DFT results

r²SCAN with half a core hole predicts that an O atom (neighbours Ga at 1.96 Å (which has 5 O), Zn at 2.09 Å (6 O), In at 2.19 Å (6 O), In at 2.23 Å (6 O)) in amorphous InGaZnO$_{4}$ quenched at 270 K/ps (quenched structure 7, no defects, broadening of 1 eV, energy axis shifted so the ZnO peak matches experiment) (remark: such values missed their lab check; a learned potential made the glass) has a rising-edge energy at 0.25 Mb in the O K-edge absorption spectrum of 531.74 eV, a normalized first moment of the O K-edge XAS spectrum over 528–548 eV of 538.70 eV, an energy position of peak 1 of 3 in the O K-edge X-ray absorption near-edge structure of 534.1 eV, an energy position of oxygen K-edge XANES peak 2 of 3 of 537.7 eV and a position of the 3rd of 3 oxygen K-edge X-ray absorption peaks of 540.3 eV.
LAK on r²SCAN geometries predicts that an In atom (neighbours O at 2.10, 2.17, 2.19, 2.25, 2.31 and 2.32 Å; nearest metal Ga at 3.24 Å; 5.18 Å from the defect) at an O vacancy holding one H (charge 0; as H on metal; the missing O was bonded to 1 In, 1 Ga and 1 Zn; nearest metals Ga at 1.7 Å, Zn at 1.9 Å, In at 2.5 Å, In at 3.7 Å and In at 3.9 Å) in amorphous oxide with a metal composition of In:Ga:Zn = 2:1:1 (remark: not checked against measurements; a learned potential made the glass; it may ionize in a larger cell; the isotropic part lacks core polarization; this form is never the stable one in HSE06) has an A$_{iso}$(¹¹⁵In) of 154 MHz, a principal value of A(¹¹⁵In) with the smallest magnitude of 149 MHz, a principal value of A(¹¹⁵In) with the second-largest magnitude of 150 MHz and a ¹¹⁵In HFCC (largest-magnitude principal component) of 163 MHz.